First-principles data

We ran harmonic transition-state theory on r²SCAN+rVV10//rev-vdW-DF2 on the elementary step RhCl(PF3)2* + Si* → Rh(PF3)2* + SiCl* on Rh(211) (remark: the same calculation in rev-vdW-DF2 missed its lab check on barriers; a lower path, on which other bonds change too, may exist; the barrier may be far too high, as the path may not begin at the reactant's lowest pose; the slab's lower magnetic state isn't used) and found that its 300 °C reverse rate constant per site at unit coverages, log10(k/s⁻¹) is -4.0.
We ran r²SCAN+rVV10 on EtSH adsorbed on α-cristobalite SiO2(101) with 4.9 Si-H per nm² (coverage 0.61 × 10¹⁴ cm⁻², molecular state) and found that its surface deformation energy is 0.00 eV, its adsorbate deformation energy is 0.00 eV, its interaction energy of adsorbate and substrate frozen in their adsorbed geometries is -0.32 eV and its dispersion component of the adsorption energy from the nonlocal correlation functional is -0.20 eV.
We ran HSE06 on r²SCAN+rVV10 geometries on a 180° domain wall on the (010) plane of Pca2_1 Hf$_{0.964}$La$_{0.018}$Ta$_{0.018}$O$_{2}$ (Pbca-type wall with reversal of the tetragonal pattern, polar layer facing polar layer, one random supercell of 168 sites) (remark: not checked against measurements) and found that its σ$_{DW}$ is -11 mJ/m².
We ran PBEsol + non-self-consistent spin-orbit coupling on rescaled r²SCAN geometries on intermetallic OsAl [#221] (remark: not checked against measurements) and found that its ballistic conductance per cross-sectional area of the bulk crystal for [001] transport at room temperature is 1.21 ×10¹⁵ S/m².
When the C$_{i}$-Au$_{Si}$ associate in diamond cubic Si [#227] (total spin moment of 0 μB in the -1 charge state and 1 μB in the -2 charge state) is calculated with DFT-HSE06 (remark: the same atoms are lower as another defect; the spin is unsure; may be a broken-symmetry spin state), the ΔQ (-1/-2) is 1.37 amu^½ Å and the largest atomic displacement between the -1 and -2 charge states is 0.08 Å.
We ran RPBE on rescaled PBEsol geometries on decohesion at a (0001) layer of chromium atoms substituting for cobalt in Co [#194] (chromium sheet concentration 4.78/nm², equivalent to 1 in every 4 primitive planar cells, neutral supercell, split at an interlayer distance of 1.98 Å) (remark: not checked against measurements) and found that its Griffith work of fracture after relaxation (both fracture surfaces together) is 3.85 J/m².
We ran rev-vdW-DF2 on r²SCAN+rVV10 geometries on the reaction Si-Si + H2 → Si-H + H-Si of one molecule with one Si-Si bond in SiN:H (Si-rich, amorphous, H content 13 at.%, model Si$_{52}$N$_{56}$H$_{16}$) (arithmetic mean across 3 typical bonds) (remark: barely checked against measurements; the glass is a bond-switching model; probably about 0.2 eV too low, to judge by coupled cluster on molecules; at some sites a higher saddle may lie on the way) and found that its ΔE‡ (relative to the separated gas molecule and glass) is 2.38 eV and its activation energy relative to the molecule's lowest-energy state next to the bond is 1.89 eV.
When the Mg$_{Si}$-B$_{Si}$ associate in 4H-SiC [#186] (4H polytype, charge 0, spin 3/2, on the quasi-cubic site of Si and the quasi-cubic site of Si, about C1 symmetry, nucleus: B with 4 C at 1.67 to 1.77 Å, part of the defect, 1.67 Å from the atom with the most spin) is calculated with PBEsol on HSE06 geometries (remark: the ground state is unsure), the ¹¹B Fermi contact term A$_{iso}$ is -5.02 MHz, the A$_{dip}$(¹¹B) (A∥ = A$_{iso}$ + 2A_dip) is 0.59 MHz and the spin-up minus spin-down electron count in the atom's Voronoi cell is 0.015 electrons.
We ran transition-state theory on rev-vdW-DF2//r²SCAN+rVV10 on the reaction O-H* + SiH3(NiPr2) → O-SiH3* + HNiPr2 (first ligand exchange) on hydroxylated hexagonal La$_{2}$O$_{3}$(0001) at a coverage of 10.0 OH per nm² (A = 1.20 nm² per surface cell) (remark: r2SCAN+rVV10 missed its lab check on barriers; a higher saddle may lie on the way) and found that its log10 k (s⁻¹) for barrier crossing from the adsorbed state, 100 °C is 10.8, its log10 k (s⁻¹) for barrier crossing from the adsorbed state, 200 °C is 11.2, its log10 k (s⁻¹) for barrier crossing from the adsorbed state, 300 °C is 11.5 and its log10 k (s⁻¹) for barrier crossing from the adsorbed state, 400 °C is 11.7.
When a Hf atom (in Cl4Hf; bonded to 4 Cl, and to 2 S of the surface) of reacted HfCl4 (turned into Cl4H2HfS (with H2S from the slab, on S and Zn)) on zb-ZnS(110) with one H$_{2}$S per outermost Zn, 1/3 dissociated into SH + H (surface coverage 0.82 nm⁻²) is calculated with r²SCAN on r²SCAN+rVV10 geometries (remark: the surface is metastable, as it has a lower form; other products may be lower; less sure, as electrons probably drifted into a level that the hole pulls down), the Hf Bader charge (core-hole state, incl. hole charge) is 2.30 e and the Bader electrons gained by the adsorbate upon core-hole creation (overestimates the charge transfer) is 0.38.
When a C atom (bonded to 2 H, C and Ga; one of 2 alike) of intact adsorbed GaEt3 on bare monoclinic HfO2(001) (coverage 0.95 per nm²) is calculated with HSE06 ΔSCF on r²SCAN+rVV10 geometries (remark: not checked against measurements; the surface is metastable, as it has a lower form), the C 1s BE shift from C bonded to 2 H, C and Ga in gaseous GaEt3 is -0.61 eV.
We ran rev-vdW-DF2 on the reaction Ru(EtCp)2* → Ru(cyclo[C(CH2CH3)CCHCHCH])(EtCp)* + H* on Ru(10-15) precovered with 5.9 CO per nm² (in-plane cell area 1.69 nm²) (remark: this method missed its lab check on clean surfaces' barriers; the barrier may be too low, as DFT didn't follow the whole path) and found that its transition-state energy relative to that on the clean surface, both referenced to the gas phase is -0.24 eV.
When the gas-phase dissociation Hf(NiPr2)(OMe)3 → Hf(OMe)3 + NiPr2 is calculated with PBE0-D3(BJ)//ωB97X-D3(BJ) (remark: not checked against measurements), the bond dissociation energy at 0 K is 3.81 eV.
When polar orthorhombic (space group No. 29) HfO$_{2}$ with Mg on 3.12% of cation sites, compensating V_O on 1.56% and uncompensated V_O on 1.56% of O sites (zero stress, single Hf$_{31}$MgO$_{62}$ SQS, single domain, axis 1 ∥ long axis, axis 3 ∥ P (fluorite reference)) is calculated with r²SCAN+rVV10 (remark: not checked against measurements), the C44 is 90 GPa, the C55 is 89 GPa and the C66 is 127 GPa.
We ran r²SCAN+rVV10 on isolated Cs atom on substrate-free 1T-PtSe$_{2}$ single layer with a cross-layer Se vacancy pair on nearest-neighbour top and bottom sites (initial adsorption site, periodic layer of 46 atoms per supercell) and found that its energy of the highest occupied state referenced to the atom-side vacuum level is -4.27 eV and its LUMO level, with the atom-side vacuum level as zero is -3.77 eV.
We ran r²SCAN+rVV10 on a Cl atom (bonded to 2 Cu of the surface; one of 2 alike) of reacted Si2Cl6 (split into Cl4Si2 (on Cu and O) and 2 × Cl (on Cu)) on bare Cu2O(111) (coverage 0.81 per nm²) (remark: another termination may be more stable; the surface is metastable, as it has a lower form; other products may be lower) and found that its shortest Cl–Cu bond length to the surface is 2.09 Å, its max. Cl-Cu bond length (adsorbate-substrate) is 2.55 Å and its z coordinate relative to the highest non-hydrogen atom of the slab without adsorbate is 1.1 Å.